non-crystalline In-Ga oxide of metal composition In:Ga = 1:2, In atom (bonded to 6 O; 3.43 Å from the defect) at interstitial H (charge -1; as a hydroxyl; nearest metals Ga at 2.5 Å, In at 2.7 Å, Ga at 2.8 Å, Ga at 3.0 Å and In at 3.1 Å) | DFT-r2SCAN (remark: such values missed their lab check, which had only other elements; a learned potential made the glass; metals trap two of the electrons, and in HSE06 such forms are almost never as stable as charge +1) | ¹¹⁵In nuclear quadrupole coupling constant (C_Q): 289 MHz | η (EFG): 0.57